{"compound": "Si3N4 on the polar faces of GaN", "system": "N atom (bonded to 3 Si at 1.72 to 1.76 Å; 1.5 Å into the amorphous Si3N4 from the interface at the N face (000-1) of GaN) in a stack", "method": "r2SCAN ΔSCF on HSE06 geometries", "remark": "atoms' shifts narrowly missed their lab check; one small model of the interface; includes this model's interface dipole", "core-level N 1s binding-energy shift (relative to the mean line inside the GaN) [eV]": 0.20}
{"compound": "gaseous Zr(OMe)2", "system": "name: dimethoxozirconium", "method": "B2GP-PLYP-D3(BJ)//ωB97X-D3(BJ)", "remark": "not checked against measurements; a ground state's spin is unsure; spin-contaminated", "vertical electron affinity [eV]": 0.31}